Calculated properties

HCl on Si-terminated Mo3Si(110) with 8.9 Cl atoms per nm² preadsorbed, A = 1.35 nm² / rev-vdW-DF2 / Cl-H bond length within the adsorbate 1.30 Å
HCl adsorbed on Si-terminated NbSi2(10-12) precovered with 13.7 O per nm², 1.53 nm² cell / rev-vdW-DF2 (remark: the surface itself rearranges; the layer rearranges into a lower form than its reference; an adsorbed state may be short-lived; only a state on top of the layer, and a chemisorbed one may have been missed; may include a further rebuilding of the surface) / Cl-H bond length within the adsorbate 1.30 Å
HCl on IrSi(011) (axes b < a < c), Si termination, precovered with 10.2 P per nm², A = 1.57 nm² / rev-vdW-DF2 / Cl-H bond length within the adsorbate 1.32 Å